Simulation summary

ωB97M-V/C-PCM//B3LYP-D4 predicts that the reaction of NH2OH with Ge(GeH3)4 in water to give Ge(GeH3)3(ONH2) and GeH4 (undissociated molecules at 1 mol/L in pure water, no explicit solvent) (remark: checked against only a few measurements) has a Gibbs energy of reaction at 25 °C of 28.2 kJ/mol.

PBEsol ΔSCF on HSE06 geometries gives a Si atom (bonded to 1 P at 2.29 Å and 3 Si at 2.35 to 2.40 Å; bonded to the added P; 1.8 Å into the Si0.5Ge0.5 from the Si0.5Ge0.5/SiO2 interface at the channel's upper face) at a Si dangling bond (backed by one Ge, one O and one Si) with P in place of the Si (charge 0; 0.5 Å into the Si0.5Ge0.5 from the Si0.5Ge0.5/SiO2 interface at the channel's upper face) in a stack of HfO2/SiO2 on strained Si0.5Ge0.5(001) lattice-matched in plane to Si (remark: atoms' shifts narrowly missed their lab check; one small model of the interface; the alloy is an ordered stand-in; the frozen core made Si's shifts 12% too large in test molecules) a core-level Si 2p binding-energy shift (relative to the mean line inside the Si0.5Ge0.5 without the defect) of 0.04 eV, an initial-state part of the Si 2p shift (relative to the mean line inside the Si0.5Ge0.5 without the defect) of -0.12 eV and a final-state (screening) part of the Si 2p shift (relative to the mean line inside the Si0.5Ge0.5 without the defect) of 0.16 eV.

PBEsol on HSE06 geometries predicts that C replacing O complexed with W replacing Hf (CO–WHf) in monoclinic HfO2 (charge -1, spin 1/2, on the O site with 4 Hf at a mean 2.20 Å, about C1 symmetry, nucleus: Hf with 7 O at 2.04 to 2.27 Å, 3.43 Å from the atom with the most spin) (remark: hardly checked against measurements for such a metal; the isotropic part lacks core polarization) has an isotropic ¹⁷⁷Hf hyperfine coupling a of 21.7 MHz and an axial ¹⁷⁷Hf hyperfine coupling b (A∥ = a + 2b) of -0.46 MHz.

r²SCAN gives an O atom (bonded to 2 Ga and 1 Zn at 1.82 to 1.92 Å) in a-GaZnO (Ga:Zn = 2:1) (defect-free, quenched sample 8) (remark: such values missed their lab check; a learned potential made the glass) a quadrupole coupling C_Q of ¹⁷O of 5.33 MHz and a field-gradient asymmetry η of 0.22.

PBE0-D3(BJ)/SMD//B3LYP-D4 gives the Ge–Si bond oxidation reaction between Ge(SiH3)2(OH)-SiH3 (cluster representation of SiGe) and the aqueous H2O2/NH3 system (3 further explicit waters, etchant at 1 mol/L, its parts already together, an alternative to the lowest path found, multistep oxidation) (remark: this method missed its lab check; the vibrations don't confirm a saddle; ωB97M-V's barriers for Ge and SiGe are far above those from measured etch rates) a Gibbs energy barrier at 25 °C (largest rise from the reactants or any minimum reached first) of 53.5 kJ/mol.

r²SCAN+rVV10 on rev-vdW-DF2 geometries gives an ordered monolayer of the carboxylic acid C9H18O2 (R-COOH → RCOO* + ½ H2, R = octyl) on adsorbate-free Ti(0001) surface (remark: this kind of calculation missed its lab check; r2SCAN+rVV10's magnetism here may be an artefact; at one density or more, a carboxylate has bent over, and binds through its carbon too; at one density or more, without spin, though the layer may be magnetic) a packing density with the lowest energy per molecule (out of 3.85, 4.49 and 5.39) of 3.85 molecules/nm².

r²SCAN+rVV10 predicts that a parallel bilayer of WSi2N4 in AbBcBbA AbBcBbA stacking (at +2% biaxial strain, sites lettered from the bottom, anions in capitals) (remark: not checked against measurements) has an energy relative to AbBcBbA BcCaCcB stacking of 72.29 meV per unit cell and an interlayer spacing between the facing atomic planes of 3.531 Å.

HSE06+D3(BJ) predicts that S on O's site near the interface of amorphous SiO2 on monolayer MoS2 (4.1 Å into the amorphous SiO2 from interface 2, at a site bonded to 2 Si) (remark: one site in one model; shallow levels aren't counted) has a stable charge across the gap of monolayer MoS2 of 0.00 e.

HSE06-D3(BJ)//r²SCAN+rVV10 gives the reaction PH2C(CH3)3(g) → PHC(CH3)3* + H* (dissociative adsorption) at the two atoms of one dimer (bare As and bare As) on clean AlAs(001)-c(4×4)β surface (the dimer is the middle one of its block, 1.28 nm² cell) (remark: its k-points omit Γ, so the gap may be too wide) a calculated gap of the thin slab with its surface states (before the step) of 1.64 eV, a highest occupied level of the slab (before the step, relative to vacuum) of -5.55 eV, a lowest unoccupied level of the slab (before the step, relative to vacuum) of -3.92 eV and a calculated gap of the thin slab with its surface states (at the transition state) of 1.27 eV.

harmonic transition-state theory on optB88-vdW//rev-vdW-DF2 predicts that Al(C2H5)I* → Al(C2H5)* + I* on Al/Cu-terminated η2-CuAl(001) (axes b < c < a) (remark: the same calculation in rev-vdW-DF2 missed its lab check on barriers; the saddle has no imaginary mode on a rigid slab) has a log10 of the forward rate constant in s⁻¹ (200 °C) of 9.8, a log10 of the forward rate constant in s⁻¹ (300 °C) of 10.2, a log10 of the forward rate constant in s⁻¹ (400 °C) of 10.5 and a log10 of the backward rate constant in s⁻¹ (300 °C, per site at unit coverages) of 9.3.

HSE06 predicts that N substituting for O, with H added, near the a-HfO2/a-In3GaZn2O8 interface (6.4 Å into the amorphous In3GaZn2O8 from interface 1) (remark: one site in one model; includes a wider rearrangement of the stack; the passivant doesn't stay bonded at the defect; its depth differs with its charge; not checked against measurements) has a binding energy (positive if bound) relative to a free H atom (charge +3 before and after) of 3.99 eV.

HSE06 on r²SCAN geometries gives an O atom (bonded to 3 In; 3.24 Å from the defect) at interstitial H (charge -1; as a hydroxyl; nearest metals Zn at 2.4 Å, Zn at 2.4 Å, Zn at 2.5 Å, In at 2.5 Å and In at 3.1 Å) in amorphous In-Zn oxide (In:Zn = 5:1) (remark: such values missed their lab check; a learned potential made the glass; metals trap two of the electrons, and in HSE06 such forms are almost never as stable as charge +1; includes a lasting rearrangement of the glass; the sign means little, as η is near 1) a quadrupole coupling C_Q of ¹⁷O of 4.20 MHz.

r²SCAN+rVV10 gives an SnS-type monolayer of SnSiSSe (Si and S above, Sn and Se below) (lowest form kept from a search in a 2×2 cell, on the polar form's lattice, space group P1) (remark: not checked against measurements; only roughly relaxed, and may have returned to the polar or another known form) a magnitude of the electrostatic potential step across it of 1.01 V and a thickness between its outer atomic planes of 3.43 Å.

PBEsol gives zb-GaN:Sr,Sn with Sr on 4.17% and Sn on 4.17% of cation sites (stress-free, one quasi-random Ga44Sr2Sn2N48 cell) (remark: not checked against measurements) an energy relative to the wurtzite phase of 28.2 meV per formula unit.

PBEsol on r²SCAN geometries gives Hf diffusion via vacancies in Al3Sc (Pm-3m) (starting from Hf on Al's site and a vacancy of Al, whose lowest pair has Hf moved to Sc's site) (remark: the same calculation in r2SCAN missed its lab check; an upper bound) an activation energy of diffusion at a fixed vacancy concentration of 1.01 eV.

rev-vdW-DF2 predicts that RuO4 adsorbed on Ru/Si-terminated CsCl-type RuSi(110) precovered with 6.2 Cl per nm² (0.97 nm² cell) (remark: the surface itself rearranges; the layer rearranges into a higher form than its reference, and a lower one may exist; the search may have missed a lower arrangement of the layer) has a net Bader charge on the adsorbate of -4.34 e, a work function change on adsorption of -0.05 eV and a highest harmonic wavenumber of the adsorbate of 632 cm-1.

DD-PBE0 on HSE06 geometries predicts that F replacing O complexed with Nb replacing Zr (FO–NbZr) in monoclinic ZrO2 (charge +1, spin 1/2, on the O site with 3 Zr at a mean 2.09 Å, about C1 symmetry, nucleus: Zr with 7 O at 2.05 to 2.26 Å, 3.4 Å from the atom with the most spin) has a net spin on the atom (in its Voronoi cell) of 0.003 electrons.

PBEsol + harmonic transition-state theory on rescaled r²SCAN geometries and vibrations predicts that O_{i} migration in Ti3SiC2 (P6_3/mmc) (at rest O takes a site of C and pushes that atom out, in the fastest direction, within the (001) plane) (remark: not checked against measurements; the lowest interstitial has a host atom off its site, which may take a high barrier to reach; most of the impurity would be trapped at vacancies, so a measured diffusivity would be lower; reaching this path from the most stable site may cost more) has a log10 of the diffusivity in m²/s (100 °C) of -24.3, a log10 of the diffusivity in m²/s (400 °C) of -16.4, a log10 of the diffusivity in m²/s (800 °C) of -12.7, an activation energy of diffusion (Arrhenius slope at 400 °C) of 1.31 eV and a log10 of the diffusion prefactor D0 in m²/s (400 °C) of -6.6.

PBEsol ΔSCF on r²SCAN+rVV10 geometries predicts that a C atom (bonded to 3 H and C; one of 2 alike) of intact adsorbed Hf(MeCp)2Me(OMe) on bare Mo(110) slab (coverage 0.65 per nm²) (remark: not checked against measurements; partly dissociated, with a bond stretched by over 18%; at best metastable, as a reacted form is lower) has a core-level C 1s binding-energy shift (relative to C bonded to 3 H and C in gaseous Hf(MeCp)2Me(OMe), after adding the adsorbate-free surface's work function) of -0.74 eV.

r²SCAN gives F replacing S complexed with O replacing S (FS–OS) in 2H-MoS2 (2H polytype, at the measured lattice, charge -1) (remark: such values missed their lab check, which had only other elements) an initial-state S 2p binding-energy shift from the perfect crystal (mean over 2 atoms 3.6 Å from the defect's centre) of -0.33 eV, an initial-state Mo 3d binding-energy shift from the perfect crystal (one atom 3.7 Å from the defect's centre) of -0.40 eV, an initial-state S 2p binding-energy shift from the perfect crystal (mean over 2 atoms 3.8 Å from the defect's centre) of -0.54 eV and an initial-state Mo 3d binding-energy shift from the perfect crystal (mean over 2 atoms 5.0 Å from the defect's centre) of -0.42 eV.

optB88-vdW//rev-vdW-DF2 predicts that the reaction Ru(Me-amd)2(CO)2* → Ru(Me-amd)(CO)2* + Me-amd* on Al-terminated RuAl(100) precovered with 13.6 H per nm² (1.61 nm² cell, Me-amd: N,N'-dimethylacetamidinate) (remark: the same calculation in rev-vdW-DF2 missed its lab check on clean surfaces' barriers; the barrier may be far too high, as the path may not begin at the reactant's lowest pose; DFT didn't follow the whole path) has an activation barrier from the adsorbed reactant of 1.17 eV.

HSE06 predicts that interstitial O in non-crystalline In-Ga oxide of metal ratio In:Ga = 1:1 (at a site where it rests at charge 0 as a peroxide ion, with O bonded to Ga at 1.91 Å, In at 2.38 Å, and O bonded to In at 2.12 Å, In at 2.13 Å, Fermi level at the conduction band minimum, against ½O2) (remark: a learned potential made the glass; not checked against measurements, and a related check on crystals missed; one site in one model) has a formation energy (charge 0) of 1.03 eV and a formation energy (charge -2) of -0.38 eV.

LAK on r²SCAN geometries predicts that Tl-doped Si3Ge (P-4m2, 3.12% of Ge sites substituted, 3.8×10²⁰ cm⁻³) (ordered alloy, periodic array of neutral dopants, at the undoped r2SCAN lattice, no spin-orbit coupling) (remark: not checked against measurements) has a Fermi level below the valence band edge (undoped host with as many holes in jellium) of 0.182 eV.

r²SCAN predicts that an In atom (bonded to 3 O and 2 H; to 5 O without the defect; 1.86 Å from the defect) at an O vacancy with two H 4.1 and 4.2 Å away (charge 0; as two H on metals; the missing O was bonded to 4 In; the metals nearest to the vacant site are In at 2.3 Å, In at 2.6 Å, In at 2.6 Å, In at 2.8 Å and Zn at 3.0 Å) in amorphous In-Zn oxide (In:Zn = 1:2) (remark: such values missed their lab check, which had only other elements; a learned potential made the glass) has a quadrupole coupling C_Q of ¹¹⁵In of -189 MHz and a field-gradient asymmetry η of 0.73.